Calculated properties

With MS1, we obtain for the (100) surface of Pd3Ni (I4/mmm) (7.6 Å film) an E_vac − E_F of 4.8 eV. Calculations on the (100) surface of ZrAu3 (Pmmn) (7.2 Å film) with r²SCAN+SOC yield an E_vac − E_F of 4.6 eV. Calculations on the (101) face of Co₅BSi₂ (I4/mcm, #140) (thickness t = 9.6 Å) with PBEsol yield an E_vac − E_F of 4.9 eV. Calculations on a (110)-oriented film of VRu (approximately 8 Å thick) with LDA yield an E_vac − E_F of 5.0 eV. Calculations on the (110) surface of Ta5W4Al (P4/mmm) (9.2 Å film) with r²SCAN+SOC yield an E_vac − E_F of 4.9 eV. Calculations on a (112̄0)-oriented film of KZrTe₂ (ca. 8 Å thick, in the ordered crystal's own setting, outermost K sites occupied by Rb) with HSE06 yield an E_vac − E_F of 3.1 eV. With LDA, we obtain for the (101) face of Y₅PtAu₄ (P4/mmm, #123) (thickness t = 10.4 Å) an E_vac − E_F of 3.1 eV. With r²SCAN, we obtain for the (101) face of Ru₂CoAl₃ (P4/mmm, #123) (thickness t = 11.1 Å) an E_vac − E_F of 4.1 eV. With PBEsol+SOC, we obtain for the (110) surface of GdCu2In (Fm-3m) (9.3 Å film) an E_vac − E_F of 3.5 eV. With r²SCAN+D3(BJ), we obtain for the (001) face of AgCu (P4/nmm, #129) (thickness t = 14.0 Å) an E_vac − E_F of 4.3 eV. Calculations on a (110)-oriented film of CoPtCuAl₅ (approximately 8 Å thick) with PBEsol yield an E_vac − E_F of 4.7 eV. With PBEsol, we obtain for a (110) film of Co2Pt2NiAl (about 8 Å thick, with B for the outermost Al) an E_vac − E_F of 5.2 eV. With r²SCAN+SOC, we obtain for the (010) face of AgCu₂AuSn₂ (Cmcm, #63) (thickness t = 18.9 Å) an E_vac − E_F of 4.6 eV. Calculations on a (10-10) film of Zr3RhCo2Ga3 (about 12 Å thick (on the ordered crystal's own axes), with Fe for the outermost Co) with r²SCAN yield an E_vac − E_F of 4.0 eV. With PBEsol, we obtain for the (112̄0) face of YGa₃Al₂ (P3̄m1, #164) (thickness t = 4.5 Å) an E_vac − E_F of 4.1 eV. Calculations on the (001) surface of HfTi4C2N3 (C2/m) (19.3 Å film) with TM yield an E_vac − E_F of 3.7 eV.